Simulation summary

(0001) Sc4Rh2Ga surface (R-3m, No. 166), 7.3-Å-thick slab
functional: HISS
remark: doubtful: it includes the strain energy of another functional's geometry
specific surface energy: 1.12 J m-2

(110) HfTi3Si4 surface (Pmc21, No. 26), 8.3-Å-thick slab
functional: mBEEF
remark: doubtful: it includes the strain energy of another functional's geometry
specific surface energy: 2.22 J m-2

(11-20) Ba2SnTe3 surface (P-3m1, No. 164), 4.8-Å-thick slab
functional: MACE-MPA-0 (machine-learned potential)
specific surface energy: 0.27 J m-2

(101) Ti4CuBi2 surface (I4/mcm, No. 140), 8.7-Å-thick slab
functional: PET-MAD-S 1.6 (machine-learned potential)
specific surface energy: 1.48 J m-2

(10-11) hexagonal Tb2O3 surface, 8.3-Å-thick slab
functional: DFT-PBEsol
specific surface energy: 1.45 J m-2

(100) MoPd2 surface (Cmcm, No. 63), 8.2-Å-thick slab
functional: DFT-HSE06
remark: doubtful: it includes the strain energy of another functional's geometry
specific surface energy: 2.34 J m-2

(0001) SnSb3 surface (R-3m, No. 166), 11.0-Å-thick slab
functional: DFT-r2SCAN
specific surface energy: 0.24 J m-2

Ti3Cu2O (P4132), (001) surface, 5.0 Å film
functional: DFT-PBEsol
specific surface energy: 2.33 J m-2

(11-20) PtPdNi2 surface (R-3m, No. 166), 4.0-Å-thick slab
functional: SevenNet-0 (machine-learned potential)
specific surface energy: 2.00 J m-2

(110) MgHfNi2Bi2 surface (I-42d, No. 122), 4.4-Å-thick slab
functional: optB88-vdW
remark: doubtful: it includes the strain energy of another functional's geometry
specific surface energy: 1.15 J m-2

Ni2CuSn4 (R-3m), (10-11) surface, 10.7 Å film
functional: DFT-r2SCAN
specific surface energy: 0.87 J m-2

(110) Ti2NbSb surface (P4/mmm, No. 123), 12.2-Å-thick slab
functional: r2SCAN+SOC
specific surface energy: 1.43 J m-2

Au5Cu2 (C2/c), (001) surface, 3.6 Å film
functional: DFT-r2SCAN
specific surface energy: 1.21 J m-2

(100) BaMgPtGe2 surface (I-4m2, No. 119), 6.6-Å-thick slab
functional: r2SCAN+SOC
remark: doubtful: it includes the strain energy of another functional's geometry
specific surface energy: 0.91 J m-2

(10-10) CrRh2 surface (P63/mmc, No. 194), 9.2-Å-thick slab
functional: MACE-MPA-0 (machine-learned potential)
specific surface energy: 2.30 J m-2

(100) rutile-type CrO2 surface, 6.6-Å-thick slab
functional: rev-vdW-DF2+U
remark: doubtful: it includes the strain energy of another functional's geometry
specific surface energy: 1.55 J m-2

(10-10) Zr3CoNi2Al3 surface (P-62m, No. 189), 11.7-Å-thick slab
functional: HSE12
remark: doubtful: it includes the strain energy of another functional's geometry
specific surface energy: 2.20 J m-2

(0001) WNi3 surface (P63/mmc, No. 194), 8.4-Å-thick slab
functional: DFT-PBEsol
specific surface energy: 2.51 J m-2

(001) BiF2Cl surface (Cmcm, No. 63), 3.6-Å-thick slab
functional: HSEsol
remark: doubtful: it includes the strain energy of another functional's geometry
specific surface energy: 0.27 J m-2

(010) NbVC surface (C2/m, No. 12), 6.0-Å-thick slab
functional: DFT-r2SCAN
specific surface energy: 3.15 J m-2

(11-20) ScAgSn surface (P-6m2, No. 187), 9.3-Å-thick slab
functional: SevenNet-0 (machine-learned potential)
specific surface energy: 0.91 J m-2

(10-10) Ta2W surface (P-3m1, No. 164), 7.9-Å-thick slab
functional: r2SCAN+SOC
specific surface energy: 3.30 J m-2

(100) CaBiO2I surface (I4mm, No. 107), 4.0-Å-thick slab
functional: r2SCAN+D3(BJ)
specific surface energy: 0.63 J m-2

(010) InGa4NAs4 surface (Cm, No. 8), 5.9-Å-thick slab
functional: DFT-r2SCAN
specific surface energy: 0.62 J m-2